{"formula": "β-Si3N4(0001) (NH2: 6.0 nm⁻², NH: 6.0 nm⁻²)", "case": "band of the scissor of NH2 bonded to two Si (one mode per cell) at the reacting site after the step N-H* + MoF6 → N-MoF5* + HF, 1.5 nm² supercell", "xc": "rev-vdW-DF2", "remark": "not checked against measurements; the product may have lower forms", "out-of-plane IR intensity per cell [km/mol]": 16}
{"formula": "hydroxylated monoclinic HfO2(-111), with 2.3 terminal OH and 2.3 bridging OH per nm²", "case": "band of the antisymmetric Hf-O stretch of O bonded to three Hf (mixed with the skeletal bend at Hf bonded to seven O; one mode per cell) at the reacting site after the step O-H* + HfI4 → O-HfI3* + HI, 1.3 nm² cell", "xc": "rev-vdW-DF2", "remark": "not checked against measurements; the product may have lower forms", "out-of-plane IR intensity per cell [km/mol]": 120}
{"formula": "NH2/H-terminated AlN(10-10) (one NH2 on each surface Al, one H on each surface N)", "case": "band of the free N-H stretch of hydrogen-bonded NH2 bonded to Al (one mode per cell) at the reacting site after the step N-H* + HfCl4 → N-HfCl3* + HCl, 0.9 nm² supercell", "xc": "rev-vdW-DF2", "remark": "not checked against measurements; the product may have lower forms", "out-of-plane IR intensity per cell [km/mol]": 0.1}
{"formula": "amorphous SiO2 with a surface OH density of 4.1 nm⁻²", "case": "band of the antisymmetric C-H stretch of CH3 bonded to N (mixed with the antisymmetric C-H stretch of CH3 bonded to Si; the higher in wavenumber of 2 such; 2 modes per cell) at the reacting site after the step O-H* + SiMe3(NMe2) → O-SiMe2(NMe2)* + CH4, 1.5 nm² supercell", "xc": "PBEsol", "remark": "not checked against measurements; one small patch, and a learned potential made the glass; the product may have lower forms", "out-of-plane IR intensity per cell [km/mol]": 1.0}
{"formula": "hydroxylated alpha-Al2O3 (0001) carrying 15.3 × 10¹⁴ bridging OH/cm²", "case": "band of the bend of OH bonded to two Al (the highest in wavenumber of 3 such; 3 modes per cell) at the reacting site before the step O-H* + SiMe3(NMe2) → O-SiMe3* + HNMe2, 1.4 nm² supercell", "xc": "rev-vdW-DF2", "remark": "not checked against measurements", "out-of-plane IR intensity per cell [km/mol]": 25}
{"formula": "Si(100)-(2×1) surface made up of H–Si–Si–NH2 dimers with all NH2 groups on one side of the row", "case": "band of the scissor of NH2 bonded to Si (2 modes per cell) at the reacting site after the step N-H* + SiMe3(NMe2) → N-SiMe3* + HNMe2, 1.2 nm² supercell", "xc": "PBEsol", "remark": "not checked against measurements; the product may have lower forms; rough, from few k-points", "infrared band strength per cell, summed over the two in-plane axes [km/mol]": 19}
{"formula": "GaN(0001) covered by 3/4 ML OH + 1/4 ML H2O at Ga atop sites", "case": "band of the O-H stretch of hydrogen-bonded OH2 bonded to Ga (the 3rd highest in wavenumber of 5 such; one mode per cell), 1.0 nm² supercell", "xc": "PBEsol", "remark": "not checked against measurements; the slab has an unscreened polarization field", "out-of-plane IR intensity per cell [km/mol]": 2.6}
{"formula": "hydroxylated wurtzite ZnO(0001), with 5.6 bridging OH per nm²", "case": "band of the bend of OH bonded to Mo and Zn (the higher in wavenumber of 2 such; one mode per cell) at the reacting site after the step O-H* + MoO2Cl2 → O-MoO2Cl* + HCl, 1.1 nm² cell", "xc": "PBEsol", "remark": "not checked against measurements; the slab has an unscreened polarization field; the product may have lower forms", "out-of-plane IR intensity per cell [km/mol]": 19}
{"formula": "Ge(100)-(2×1) surface made up of H–Ge–Ge–OH dimers with all OH groups on one side of the row", "case": "band of the torsion of OH bonded to Ge (the lower in wavenumber of 2 such; one mode per cell) at the reacting site after the step O-H* + SiMe3(NMe2) → O-SiMe3* + HNMe2, 1.3 nm² supercell", "xc": "rev-vdW-DF2", "remark": "not checked against measurements; the product may have lower forms", "out-of-plane IR intensity per cell [km/mol]": 2.8}
{"formula": "4H-SiC(11-20) surface with all other sites capped by H", "case": "band of the Si-H stretch of SiH bonded to three C (the higher in wavenumber of 2 such; 2 modes per cell) at the reacting site before the step SiH4(g) → SiH3* + H* (at two bonded surface atoms (bare Si and bare C)), 1.1 nm² supercell", "xc": "rev-vdW-DF2", "remark": "not checked against measurements", "out-of-plane IR intensity per cell [km/mol]": 39}
{"formula": "H-terminated Si0.5Ge0.5(100)-(2×1) (one H per dimer atom)", "case": "band of the bend of SiH bonded to Ge and two Si (mixed with the bend of SiH bonded to two Ge and Si; 2 modes per cell), 1.2 nm² supercell", "xc": "rev-vdW-DF2", "remark": "not checked against measurements; one random arrangement of the alloy", "out-of-plane IR intensity per cell [km/mol]": 0.0}
{"formula": "clean Si0.75Ge0.25(001)-2×1", "case": "band of the Si-H stretch of SiH bonded to Ge and two Si (one mode per cell) at the reacting site after the step GeH4(g) → GeH3* + H* (at the two atoms of one dimer (bare Si and bare Si)), 2.4 nm² cell", "xc": "rev-vdW-DF2", "remark": "not checked against measurements; the product may have lower forms", "out-of-plane IR intensity per cell [km/mol]": 16}